- Zr4Te3SSe4, sheet: PBE (remark: doubtful: the cell and its end members may not have kept one structure) alloy formation energy referenced to the corresponding ZrSSe and ZrTeSe sheets 3.458 meV/atom